DFT results

r2SCAN+rVV10 run on La₄As₃S in #65 finished: bare Drude plasma energy = 3.33 eV, lowest-energy plasmon = 1.05 eV, width of the transparency window above the plasmon = 0.38 eV, α_s (opaque sample) = 67 %, visible light transmittance of a 10 nm film = 49 %, width of the hyperbolic region = 0.00 eV
r2SCAN meta-GGA run on SrAgIn₅ in #123 finished: bare Drude plasma energy = 6.17 eV, minimum unscreened ħω_p over polarizations = 5.29 eV, lowest-energy plasmon = 11.29 eV, plasmonic figure of merit −ε′/ε″ at 633 nm = 1.1, α_s (opaque sample) = 23 %, visible light transmittance of a 10 nm film = 22 %
r2SCAN meta-GGA run on PdGa₂Al in #63 finished: bare Drude plasma energy = 5.86 eV, minimum unscreened ħω_p over polarizations = 5.22 eV, lowest-energy plasmon = 15.41 eV, plasmonic figure of merit −ε′/ε″ at 633 nm = 0.04, α_s (opaque sample) = 33 %, visible light transmittance of a 10 nm film = 11 %
r2SCAN meta-GGA run on V5MoAl2 in I4/mmm finished: bare Drude plasma energy = 2.64 eV, minimum unscreened ħω_p over polarizations = 1.92 eV, lowest-energy plasmon = 19.38 eV, plasmonic figure of merit −ε′/ε″ at 633 nm = 0.03, α_s (opaque sample) = 40 %, visible light transmittance of a 10 nm film = 16 %